DFT results

rev-vdW-DF2 predicts that CH3CH2CHCH2* on Mo(110) has a zero-point energy change on adsorption of -0.07 eV, a net Bader charge on the adsorbate of -0.80 e, a work function change on adsorption (one adsorbate per 1.12 nm²) of -0.63 eV and a highest harmonic wavenumber of the adsorbate of 3006 cm-1.

rev-vdW-DF2 predicts that Ru(tmm)(CO)3 adsorbed on Ru(0001) (tmm: trimethylenemethane) (remark: some starts fell apart, so it may be short-lived) has a zero-point energy change on adsorption of -0.12 eV, a net Bader charge on the adsorbate of -0.79 e, a work function change on adsorption (one adsorbate per 1.59 nm²) of -0.27 eV and a highest harmonic wavenumber of the adsorbate of 3111 cm-1.

rev-vdW-DF2 gives cyclo[CH2CH2CH2CHCH] adsorbed on Si-terminated hexagonal MoSi2(10-11) a zero-point energy change on adsorption of 0.05 eV, a net Bader charge on the adsorbate of -1.13 e, a work function change on adsorption (one adsorbate per 1.07 nm²) of -0.64 eV and a highest harmonic wavenumber of the adsorbate of 2994 cm-1.